Calculated properties

| Crystal | Symmetry | System | Functional | Remark | Result |
|---|---|---|---|---|---|
| L12 TiCo3 | Pm-3m | Mg substituting for Ti, 1 in 8 | GGA-PBEsol | doubtful: the cells may be in different spin or electronic states, so their differences needn't come from the stated change | a-axis lattice constant 3.558 angstrom; change in average atomic volume 2.557 % |
| SnGe3Se3S | No. 38 | - | LAK | - | computed electronic band gap 0.7 eV |
| LaCu2F6 | C2/m | (110) surface, 11.1 Å film | r2SCAN+D4 | - | electron work function 4.7 eV |
| AgInBi | No. 71 | - | r²SCAN | - | heat of formation 0.1 eV per atom |
| Mg2Zn2Se3Te | No. 8 | antimony on the selenium site (next to 1 Mg and 3 Zn), 1-in-12 replacement | GGA-PBEsol | doubtful: it relaxed to a cell whose proportions differ from the given one's by over 8% | cell spin magnetic moment 0.998 μB; largest local spin magnetic moment μ_spin 0.220 μB |
| Mg2NiGa8 | Cmmm | - | HISS | - | average DOS within approximately ±0.4 eV of the Fermi level 0.289 states/eV per atom |
| TiSnSe4 | No. 164 | antimony on the tin site, 1-in-6 replacement | PET-MAD-S 1.6+D3(BJ) (machine-learned potential) | - | ΔE_sub 0.8 eV |
| ordered In0.5Ga0.5As(010) | No. 26 | thickness t = 7.2 Å | r2SCAN+D3(BJ) | - | ionization potential (IP) 5.0 eV |